With r2SCAN meta-GGA, we obtain for tetragonal WGeSi (100) [I4mm] (film thickness 8.1 Å) a density of states within about 0.2 eV of the Fermi energy of 0.516 states/eV per atom. Calculations on a neutral K monovacancy in C15 KBi2 (calculated in a cell of 24 atoms) with SCAN (remark: doubtful: the k-mesh, or the interpolation on it, may be too coarse) yield a density of states within about 0.4 eV of the Fermi energy of 0.262 states/eV per atom. Calculations on a vanadium-for-Ti substitution in trigonal Hf2TiC3 [P-3m1] (1/4 substitution) with PET-OMat-S (machine-learned potential) yield a substitutional energy of 0.95 eV. With r2SCAN meta-GGA, we obtain for tetragonal TiAl (100) [P4/nmm] (film thickness 7.0 Å) an E_vac − EF of 3.48 eV. Calculations on tetragonal LaSi2NbO8 (100) [I-4m2] (film thickness 3.4 Å) with DFT (PBEsol) yield an ionization potential of 6.76 eV. Calculations on MnP-type IrSi (100) [Pnma] (film thickness 11.1 Å) with DFT-LDA (remark: doubtful: it includes the strain energy of another functional's geometry) yield a surface energy γ of 3.13 J m-2. Calculations on a Zr-for-Li substitution in hexagonal LiMg7 [P-6m2] (25% Zr substitution) with r2SCAN meta-GGA yield a density of states within about 0.4 eV of the Fermi energy of 0.413 states/eV per atom. With PET-OMAD-S (machine-learned potential), we obtain for rhombohedral In2CS [R3m] a min. optical phonon freq. at Γ (imag. as negative) of 65.51 cm-1.